First-principles data

The band of the umbrella of GeH3 bonded to Si (one mode per cell) at the reacting site after the step GeH4(g) → GeH3* + H* (at the two atoms of one dimer (bare Si and bare Si)) on clean, 2×1-reconstructed (001) face of silicon (2.4 nm² cell) was studied in PBEsol (remark: the product may have lower forms), where its band position (harmonic approximation) equals 741 1/cm.

The band of the antisymmetric Si-O stretch of O bonded to two Si (one mode per cell) at the reacting site after the step O-SiHCl2* + H2O → O-SiHCl(OH)* + HCl (earlier: SiHCl3 binds at O-H and loses Cl as HCl) on amorphous SiO2 with 4.1 OH per nm² (1.5 nm² cell) was studied in PBEsol (remark: such values missed their lab check in r2SCAN+rVV10; one small patch, and a learned potential made the glass; the product may have lower forms), where its band position (harmonic approximation) equals 1089 1/cm.

A pair made of hafnium substituting for silicon and magnesium substituting for silicon in beta-trisilicon tetranitride (charge 0, C1 symmetry, local vibrational mode: the highest of 4, mostly of atoms other than the defect's Mg) was studied in RPBE at r2SCAN's lattice, where its harmonic wavenumber ν̃ equals 1196 1/cm.

Within r2SCAN+rVV10, a gain peak (mostly the Si-H stretch of SiH2 bonded to Cl and O) in the infrared difference spectrum (after less before, reacting groups only, field normal to the surface, 20 cm-1 line width) of the step O-H* + SiH2Cl2 → O-SiH2Cl* + HCl on surface-hydroxylated α-Al₂O₃(0001) with bridge-bonded OH at an areal density of 15.3 nm⁻² (1.4 nm² cell) (remark: such values missed their lab check in r2SCAN+rVV10; the product may have lower forms) is found to have a band position (harmonic approximation) of 2243 1/cm.

A pair made of silicon substituting for hafnium and the oxygen self-interstitial in monoclinic hafnium dioxide (charge -2, at a 3-fold site of O, C1 symmetry, local vibrational mode: the 3rd highest of 3) was studied in RPBE at r2SCAN's lattice (remark: its lab check passed, but had no case like this; may lie within the host's longitudinal optical band), where its harmonic wavenumber ν̃ equals 826 1/cm.